Simulation summary

According to LAK, PdSb<sub>2</sub> in Pa-3 (structure optimized with r2SCAN) has a ρ₀λ product (constant mean free path approximation) of 31.7 ×10⁻¹⁶ Ω m². At the CCSD(T)//ωB97X-D3(BJ) level, the gas-phase dissociative ionization e⁻ + Si(vinyl)Cl → Si(vinyl) + Cl⁺ + 2 e⁻ (remark: not checked against measurements) shows a minimum energy thermochemically required for the reaction at 0 K of 17.40 eV. At the rev-vdW-DF2//r2SCAN+rVV10 level, CO<sub>2</sub> adsorbed on amorphous SiO<sub>2</sub> functionalized with Si-CH<sub>3</sub> groups at 4.1 per nm² (coverage 0.69 per nm², reacted: C2H3O2 (with CH3 from the surface, on Si)) (remark: not checked against measurements; one small patch, and a learned potential made the glass; other products may be lower) shows an adsorption energy of the reacted state relative to the gas-phase molecule (negative if exothermic) of -0.67 eV. At the RPBE//r2SCAN+rVV10 level, the ligand transfer F* + AlCl3 → Cl* + AlFCl2, which hands Cl to a top Zn atom (originally bonded to 4 F and 1 O) on fluorinated wurtzite ZnO(10-10), with 11.9 F per nm² (1.34 nm² cell) (remark: not checked against measurements; a ligand has nearly transferred in the adsorbed state; the surface is metastable, as it has a lower form) shows an energy of adsorption before the reaction step (negative if bound) of -0.04 eV. At the r2SCAN level, a Zn atom (bonded to 3 O; to 4 O without the defect; 3.18 Å from the defect) at interstitial H (charge -1; as a hydroxyl; nearest metals Ga at 2.5 Å, Ga at 2.6 Å, Ga at 2.6 Å, Ga at 2.7 Å and Ga at 2.8 Å) in amorphous ternary oxide containing gallium and zinc in a mole ratio of 5 to 1 (remark: such values missed their lab check; a learned potential made the glass; metals trap two of the electrons, and in HSE06 such forms are almost never as stable as charge +1) shows a C_Q (e²qQ/h) of ⁶⁷Zn of 45.2 MHz and an asymmetry η<sub>Q</sub> of the quadrupole coupling tensor of 0.63. According to optB88-vdW//rev-vdW-DF2, Co(cyclo[CCHCHCHCH]) adsorbed on Al/Co-terminated CoAl(110) (remark: the same calculation in rev-vdW-DF2 missed its lab check) has a formation energy E<sub>f</sub> with respect to solid cobalt and gaseous CH<sub>4</sub> and H<sub>2</sub> of 5.99 eV. According to ωB97M-V//r2SCAN+rVV10, the etch step *Al + *OH + HBr(g) → *Al-Br + H2O(g) (HBr turning OH into H2O) on amorphous Al<sub>2</sub>O<sub>3</sub> with a surface OH concentration of 7.2 × 10¹⁴ cm⁻² (A = 1.11 nm² per surface cell) (remark: not checked against measurements; a better way to the gas may need less; one patch of a glass that a learned potential made; other bonds change too; the surface is metastable, as it has a lower form) has a desorption energy of the product molecule of 0.48 eV. At the HSE06 level, a defect pair of oxygen on the nitrogen site and the hydrogen interstitial (O<sub>N</sub>–H<sub>i</sub>) in N<sub>2</sub>OSi<sub>2</sub> in Cmc2<sub>1</sub> (charge -1, spin 1/2, about C1 symmetry, nucleus: H with 1 Si at 1.47 Å, part of the defect, 2.75 Å from the atom with the most spin) (remark: this charge is never the stable one) shows a ¹H isotropic hyperfine coupling constant of 63.3 MHz, an axial component b of the ¹H hyperfine tensor (with A∥ = a + 2b) of 4.03 MHz, a Voronoi spin population of the atom of 0.084 electrons, a s-projected spin magnetization within the atom's PAW sphere of 0.016 electrons and a N<sub>p</sub>↑ − N<sub>p</sub>↓ in the atom's PAW sphere of 0.001 electrons. According to r2SCAN-D4//ωB97X-D3(BJ), gaseous WCp(CO)2⁺ (singlet, cation of: dicarbonyl(cyclopentadienyl)tungsten) (remark: a ground state's spin is unsure) has an E<sub>el</sub>(S = 1) − E<sub>el</sub>(S = 0) of 0.02 eV and an E<sub>el</sub>(S = 2) − E<sub>el</sub>(S = 0) of 0.45 eV. According to LAK on r2SCAN geometries, an O atom (bonded to 4 In; 3.08 Å from the defect) at an O vacancy holding one H (charge -1; as H on metal; the missing O was bonded to 3 In; nearest metals In at 1.8 Å, In at 2.0 Å, In at 2.5 Å, Zn at 2.6 Å and In at 3.6 Å) in amorphous In-Ga-Zn oxide (In:Ga:Zn = 3:1:1) (remark: such values missed their lab check; a learned potential made the glass; metals trap two of the electrons, and in HSE06 such forms are almost never as stable as charge +1) has a ¹⁷O quadrupolar coupling constant C_Q of 3.66 MHz. According to r2SCAN+rVV10//rev-vdW-DF2, the reaction C2H6* → 2 CH3* on Rh(211) (remark: the same calculation in rev-vdW-DF2 missed its lab check; the slab's lower magnetic state isn't used) has a transition-state energy relative to the adsorbed reactant of 1.50 eV and a TS energy vs. gas-phase reactant of 0.94 eV. According to PBEsol on rescaled r2SCAN geometries, a free-standing (111) slab, 0.62 nm thick, of Cu in Fm-3m (3 atomic planes, ordered array of 9 O adatoms per nm² on the upper surface, at 300 K, current flow in the [10-1] direction) (remark: not checked against measurements; functionals differ widely on its moments) has a width-normalized ballistic conductance of 6.19 G₀/nm, a conductance per unit cross-section in the ballistic limit of 0.777 ×10¹⁵ S/m², a bulk-normalized ballistic conductance per area of 0.656, a relative conductivity σ/σ<sub>bulk</sub> (constant-τ approximation, same τ for both) of 0.305 and a ballistic conductance relative to the clean film along the same crystal direction of 0.589. According to HSE06-D3(BJ) on r2SCAN+rVV10 geometries, one C atom on defective freestanding ML h-BN (single V_B) (remark: barely checked against measurements) has an energy released on binding the free atom at its most stable site of 13.79 eV. According to a collision-limit estimate on ωB97M-V//PBE0-D3(BJ), the gas-phase reaction [Zn(vinyl)Cl]2 → 2 Zn(vinyl)Cl (remark: not checked against measurements) has a log10 of the upper limit to the high-pressure-limit rate constant (s⁻¹) at 200 °C of 10.0, a log10 of the upper limit to the high-pressure-limit rate constant (s⁻¹) at 300 °C of 11.5 and a log10 of the upper limit to the high-pressure-limit rate constant (s⁻¹) at 400 °C of 12.5. According to r2SCAN, the tantalum interstitial (Ta<sub>i</sub>) in B<sub>4</sub>C in Cm has a tantalum Bader net charge at a total defect charge of +3 of 1.81 e, a tantalum Bader net charge at a total defect charge of +1 of 1.78 e, a tantalum Bader net charge at a total defect charge of 0 of 1.77 e, a tantalum Bader net charge at a total defect charge of -1 of 1.51 e and a tantalum Bader net charge at a total defect charge of -3 of 1.53 e. At the PBEsol level, a 3-atom Bi cluster on Mo(110) (lowest form found, unreacted with the surface) (remark: the same calculation in r2SCAN+rVV10 missed its lab check) shows an island binding energy per atom with respect to well-separated adatoms (> 0 if bound) of -0.08 eV, an energy to remove one atom from the cluster as an isolated adatom of -0.16 eV and a per-atom atomization energy of the supported cluster, to free atoms and the bare surface of 4.56 eV.